* Zr2HfN3 in P-3m1, No. 164: anisotropic Eliashberg theory in r2SCAN T_c (anisotropic Eliashberg, r2SCAN) 13.9 K
* Sc4AlN3 in P63/mmc, (10-11) surface: r2SCAN surface energy σ 1.63 J/m2
* AlGaMgS4 in Pnma, No. 62: r2SCAN modulus of rigidity 39 GPa, Young modulus 98 GPa
* AlAuY2 in Fm-3m, No. 225: r2SCAN width of the photon-energy interval showing hyperbolic behaviour 0.00 eV, C* (CIE L*C*h) 2, lightness index L* 73.7, CIELAB red–green component -2, yellowness (b*) 0.0, minimum plasma energy over polarizations 4.11 eV
* ilmenite magnesium metastannate: HSE06 HSE06 conduction-band complexity factor 1, HSE06 electron effective mass along the lightest direction 0.32 m_0, maximum eigenvalue of the electron effective mass tensor at the HSE06 level 0.34 m_0, assured N_v*K* for electrons (HSE06) 1, assured m*_DOS,e (HSE06) 0.32 m_0, HSE06 minimum same-k energy spacing from the lowest conduction band to the next near the conduction band minimum (up to 5 eV) 3.38 eV
* GaTi4C3 MAX phase, element: C: r2SCAN average screening contribution to the C 1s shift -1.27 eV
* Sc3As2S in Immm: r2SCAN product λ⟨ω²⟩ of EPC constant and mean square phonon frequency in r2SCAN, with any SOC correction 155 meV², logarithmic average phonon frequency ω_log 24.7 meV
* AlSiCN in Pmn21: r2SCAN average volume per atom 10.4 Å3/atom